Relaxed structures from a DFT study of interstitial H near the interface of amorphous Al2O3 on monolayer MoS2

They can include metastable forms and reference structures, such as a clean host or a free molecule. Learned potentials proposed many of the starting structures, and made any amorphous part.

A periodic cell (Al120H17Mo32O188S64, charge -1), relaxed in HSE06+D3(BJ):
421
Lattice="12.6898 10.9897 0 -12.6898 10.9897 0 0 0 19.6064" pbc="T T T"
S 2.003 9.996 1.534
S 5.268 10.011 1.505
S 3.624 12.744 1.548
S 0.43 1.752 1.636
S -4.3 4.492 1.57
S -1.12 4.496 1.581
S 2.036 4.497 1.632
S -5.89 7.228 1.58
S -2.716 7.241 1.587
S 0.48 7.222 1.602
S 3.631 7.191 1.614
S 6.761 7.216 1.62
S -10.642 9.967 1.584
S -7.472 9.971 1.574
S -4.31 9.975 1.583
S -1.17 9.977 1.596
S 8.385 9.979 1.57
S 11.52 9.976 1.589
S -9.063 12.73 1.58
S -5.901 12.727 1.581
S -2.737 12.731 1.587
S 6.811 12.746 1.552
S 9.975 12.734 1.576
S 0.408 12.753 1.622
S -7.494 15.486 1.617
S -4.327 15.48 1.587
S -1.146 15.478 1.574
S 2.018 15.473 1.587
S 5.21 15.476 1.564
S -2.753 18.227 1.584
S 0.442 18.218 1.557
S 3.63 18.207 1.564
Mo 3.651 9.109 2.955
Mo 3.619 3.547 3.144
Mo -2.716 3.582 3.113
Mo -4.305 6.314 3.114
Mo -1.127 6.321 3.12
Mo -9.054 9.041 3.105
Mo -5.891 9.059 3.119
Mo -2.731 9.068 3.135
Mo 0.438 9.068 3.107
Mo 6.795 9.084 3.106
Mo 9.955 9.069 3.127
Mo -10.648 11.808 3.114
Mo -7.485 11.8 3.116
Mo -4.321 11.805 3.119
Mo -1.155 11.809 3.129
Mo 2.034 11.826 3.081
Mo 5.219 11.823 3.072
Mo 8.379 11.817 3.101
Mo 11.543 11.801 3.128
Mo -5.898 14.546 3.131
Mo -2.731 14.571 3.12
Mo 0.436 14.579 3.138
Mo 3.621 14.562 3.101
Mo 6.798 14.563 3.105
Mo -4.323 17.301 3.132
Mo -1.145 17.313 3.1
Mo 2.033 17.308 3.102
Mo 5.209 17.295 3.111
Mo 0.431 20.043 3.099
Mo 0.44 3.576 3.152
Mo 2.059 6.306 3.193
Mo 5.177 6.293 3.203
S 2.09 9.947 4.562
S -10.662 9.95 4.603
S 5.169 9.971 4.601
S -2.736 12.736 4.649
S 3.63 12.716 4.608
S 6.788 12.725 4.636
S 9.957 12.736 4.641
S -1.149 15.508 4.643
S 5.207 15.463 4.645
S 0.445 18.219 4.639
S 3.622 18.207 4.648
S 0.447 1.722 4.665
S -4.308 4.481 4.652
S -1.146 4.512 4.653
S 2.027 4.454 4.69
S -5.895 7.223 4.652
S -2.719 7.231 4.655
S 0.44 7.255 4.67
S 6.801 7.261 4.675
S -7.483 9.967 4.652
S -4.317 9.98 4.67
S -1.131 9.981 4.662
S 8.368 9.995 4.654
S -9.066 12.695 4.656
S -5.902 12.71 4.663
S 0.454 12.724 4.652
S -7.476 15.423 4.689
S -4.313 15.469 4.671
S 2.042 15.487 4.652
S -2.723 18.224 4.651
S -1.138 20.959 4.659
S 3.62 7.021 4.945
H 3.601 5.913 5.784
H -10.687 10.64 6.593
H 2.048 10.644 6.562
H -4.347 6.968 6.777
H -4.38 18.007 6.785
H 9.025 12.846 7.03
H -3.652 12.864 7.033
O -1.295 3.492 7.339
H -9.474 13.303 7.338
H 3.212 13.304 7.321
O -1.299 14.486 7.332
O 2.251 2.618 7.382
O 2.249 13.608 7.369
O -10.419 10.89 7.486
O 2.274 10.885 7.472
O -1.031 6.555 7.705
O -4.168 6.881 7.721
O -2.127 9.123 7.676
O -1.031 17.549 7.699
O -4.176 17.885 7.721
O -2.126 20.117 7.675
O -0.343 0.633 7.843
O -0.343 11.62 7.839
O -7.964 13.025 7.796
O 4.725 13.024 7.79
O 0.754 8.873 7.876
O -3.242 12.604 7.859
O 9.44 12.599 7.858
O 0.755 19.867 7.872
O -6.058 15.553 8.021
O 6.634 15.551 8.018
Al -1.467 2.005 8.148
O 3.852 4.785 8.126
Al -0.674 4.866 8.128
O 1.08 5.326 8.07
O 3.854 15.772 8.114
Al -0.674 15.859 8.122
O 1.079 16.318 8.065
Al 1.334 1.305 8.247
Al -2.447 7.529 8.192
Al -0.683 9.859 8.225
Al 1.338 12.288 8.23
Al -1.454 13.001 8.152
Al -2.45 18.521 8.188
Al -0.683 20.849 8.229
Al 0.767 7.124 8.306
O 2.729 7.558 8.331
Al 0.769 18.115 8.302
O 2.731 18.553 8.325
O -8.131 9.892 8.433
O 4.556 9.889 8.434
Al -7.44 14.592 8.415
Al 5.249 14.59 8.407
Al 2.199 4.04 8.492
Al -10.183 9.36 8.479
Al 2.506 9.359 8.472
Al 2.203 15.032 8.477
Al -5.568 6.072 8.611
O -7.075 7.133 8.589
O 5.611 7.13 8.598
Al -5.569 17.065 8.612
Al -7.524 11.596 8.7
Al 5.16 11.594 8.695
Al 3.958 6.408 8.792
Al 3.96 17.397 8.771
O -5.855 12.059 9.134
O 6.83 12.056 9.133
O 0.517 2.765 9.226
O 0.508 13.749 9.214
Al -7.167 8.725 9.372
Al 5.521 8.726 9.374
Al -4.133 12.383 9.401
Al 8.549 12.379 9.401
O -10.336 12.083 9.683
O 2.351 12.08 9.672
O -1.828 1.918 9.907
O -1.108 4.806 9.858
O -2.577 7.197 9.896
O -1.831 12.91 9.91
O -1.108 15.799 9.852
O -2.578 18.187 9.891
O 0.239 7.294 10.009
O -0.656 9.9 10.011
O 0.239 18.287 10.004
O -0.654 20.892 10.014
O 2.649 3.751 10.17
O -5.806 9.346 10.244
O 6.884 9.344 10.245
O -10.528 9.643 10.243
O 2.162 9.64 10.24
O -3.325 11.016 10.165
O 9.364 11.017 10.168
O -7.421 14.375 10.206
O 5.265 14.374 10.199
O 2.643 14.739 10.158
O -5.087 6.19 10.311
O -5.087 17.177 10.312
O 3.708 6.154 10.543
O -7.825 11.526 10.507
O 4.862 11.526 10.504
O 3.711 17.144 10.528
O -4.654 13.558 10.629
O 8.034 13.556 10.628
Al 1.634 2.385 10.664
Al -0.882 3.24 10.663
Al -1.155 6.378 10.746
Al 1.627 13.371 10.651
Al -0.887 14.234 10.661
Al -1.155 17.369 10.742
Al -1.473 11.272 10.801
Al 11.216 11.274 10.804
O -8.042 8.566 10.889
O 4.648 8.564 10.892
Al 0.58 8.831 10.903
Al 3.132 11.121 10.945
Al -6.467 12.908 10.856
Al 6.216 12.908 10.852
Al 0.581 19.821 10.904
Al -9.555 11.121 10.95
Al 4.011 4.444 11.119
Al -4.454 10.089 11.084
Al 8.234 10.088 11.086
Al 4.007 15.433 11.106
Al -3.741 7.131 11.313
Al -3.741 18.122 11.311
O 0.124 0.964 11.384
O 0.127 11.95 11.378
Al 3.423 7.556 11.641
Al 3.425 18.54 11.632
Al -7.052 9.955 11.732
Al 5.636 9.953 11.735
O 0.515 3.254 11.839
Al -5.839 5.604 11.78
O -3.512 8.823 11.832
O 9.179 8.822 11.831
O 0.513 14.244 11.83
Al -5.838 16.593 11.783
O -2.111 3.508 12.015
O -5.621 11.166 11.984
O 7.067 11.163 11.986
O -2.113 14.504 12.013
O -2.443 6.207 12.092
O 1.762 7.923 12.132
O -10.074 12.652 12.148
O 2.615 12.653 12.138
Al -3.83 14.108 12.053
Al 8.859 14.105 12.052
O -2.44 17.202 12.09
O 1.765 18.909 12.127
O -0.116 5.694 12.246
O -0.115 16.685 12.24
O 5.332 4.965 12.291
O -0.629 8.416 12.313
O 5.331 15.953 12.283
O -0.625 19.408 12.313
O -8.774 10.344 12.419
O 3.914 10.345 12.417
O -2.044 10.828 12.486
O 10.646 10.827 12.489
O 2.887 4.377 12.644
O -6.796 13.267 12.614
O 5.892 13.266 12.611
O 2.886 15.368 12.633
O -4.965 4.308 12.661
O -4.933 6.785 12.73
O 7.758 6.786 12.731
O -4.964 15.299 12.664
Al 0.753 1.553 12.909
Al 0.753 12.542 12.901
Al -2.128 9.116 13.015
Al -2.127 20.104 13.014
Al 1.013 4.435 13.095
Al -1.726 4.918 13.073
Al 0.462 7.162 13.121
Al 1.014 15.423 13.087
Al -1.725 15.913 13.071
Al 0.465 18.15 13.118
O -6.469 9.026 13.164
O 6.22 9.024 13.168
O -3.85 12.789 13.186
O 8.839 12.787 13.186
O 4.016 7.138 13.316
O 4.018 18.125 13.31
Al -5.585 12.238 13.6
Al 7.102 12.237 13.599
Al -9.482 13.7 13.619
Al 3.208 13.698 13.609
Al -2.354 12.039 13.693
Al 10.335 12.039 13.695
Al -6.589 14.799 13.678
Al 6.1 14.798 13.672
O -11.275 11.03 13.77
O 1.414 11.03 13.762
Al -9.54 10.837 13.859
Al 3.149 10.837 13.859
Al 3.399 5.596 14.004
Al 3.4 16.583 13.996
O -0.681 1.553 14.078
O 1.483 2.859 14.134
Al -4.554 5.708 14.081
O 1.566 5.883 14.127
Al -7.769 8.412 14.141
Al 4.92 8.414 14.147
O -0.681 12.546 14.069
O 1.483 13.85 14.125
Al -4.554 16.701 14.083
O 1.568 16.871 14.121
O -0.495 4.344 14.299
O -3.033 4.774 14.286
O -0.494 15.336 14.293
O -3.031 15.77 14.286
O -3.218 8.653 14.444
O 9.477 8.651 14.445
O 4.353 3.878 14.474
O 4.352 14.868 14.465
O -8.943 12.288 14.649
O 3.745 12.29 14.645
O -0.592 18.137 14.647
O -0.596 7.146 14.651
Al -5.187 9.147 14.731
Al 7.501 9.147 14.734
O -5.726 10.905 14.776
O 6.963 10.905 14.778
O -5.793 13.602 14.802
O 6.895 13.603 14.799
O -6.108 16.232 14.783
O 6.58 16.232 14.78
O -9.014 9.51 14.913
O 3.678 9.514 14.916
O -0.973 9.754 14.892
O -0.97 20.744 14.894
Al -12.416 10.944 15.088
Al 0.276 10.939 15.082
O -2.903 11.422 15.194
O 9.789 11.422 15.197
Al -0.09 2.828 15.378
Al -0.089 13.818 15.37
O -6.649 8.25 15.467
O 6.04 8.254 15.473
Al 0.067 16.629 15.646
Al 0.065 5.64 15.652
O -4.192 6.553 15.682
Al -2.534 7.123 15.725
O -4.193 17.544 15.685
Al -2.535 18.113 15.726
O 3.654 5.86 15.792
O 3.655 16.848 15.787
Al -2.764 4.342 16.013
Al -0.139 8.375 15.974
Al -2.644 9.796 15.997
Al 10.047 9.795 15.996
Al -2.763 15.333 16.012
Al -0.138 19.365 15.969
O 1.17 9.611 16.134
O 1.168 20.605 16.147
O 0.517 1.288 16.246
O -1.876 2.814 16.217
Al 4.437 4.332 16.238
O 0.517 12.278 16.235
O -1.875 13.804 16.213
Al 4.44 15.319 16.227
O -1.668 5.665 16.378
O -4.43 9.624 16.397
O 8.262 9.625 16.397
Al -8.59 12.425 16.395
Al 4.097 12.424 16.393
O -1.665 16.657 16.376
O 0.688 4.111 16.466
Al -9.798 9.529 16.486
Al 2.891 9.531 16.49
O 0.691 15.102 16.459
Al -5.573 5.501 16.559
O 0.975 6.996 16.595
Al -5.604 11.01 16.614
Al 7.082 11.009 16.617
Al -5.647 13.74 16.563
Al 7.04 13.738 16.561
Al -5.573 16.492 16.561
O 0.978 17.988 16.59
O -1.785 8.344 16.74
Al -2.822 12.378 16.662
Al 9.865 12.378 16.664
O -1.782 19.333 16.741
O 3.374 3.009 16.802
O -4.336 4.125 16.756
O 3.375 14.002 16.798
O -4.333 15.116 16.756
O -6.935 12.3 16.857
O 5.754 12.304 16.852
O -6.761 15.072 17.023
O 5.928 15.074 17.021
Al 2.649 6.617 17.085
O -4.513 12.426 17.118
O 8.175 12.425 17.119
Al 2.651 17.605 17.079
Al -7.099 8.074 17.154
Al 5.588 8.074 17.16
O -9.67 11.191 17.183
O 3.013 11.196 17.178
O -9.036 8.138 17.283
O 3.651 8.138 17.284
O -2.106 10.978 17.454
O 10.586 10.979 17.455
Al 1.989 3.823 17.598
O -6.346 6.647 17.628
O 6.341 6.645 17.628
Al 1.99 14.816 17.593
O -6.72 9.775 17.668
O 5.968 9.775 17.67
Al -11.311 11.789 17.673
Al 1.373 11.794 17.666
H -1.335 10.835 18.031
H 11.349 10.834 18.04
O 2.645 5.287 18.169
O 2.641 16.282 18.171
H -7.18 10.187 18.403
H 5.573 10.156 18.459
O 1.55 13.363 18.544
O 1.555 2.369 18.551
O -12.333 10.805 18.632
O 0.339 10.799 18.599
H 0.634 10.272 19.341
H 0.648 21.171 19.293
H 1.055 2.374 19.385
H 1.038 13.368 19.371
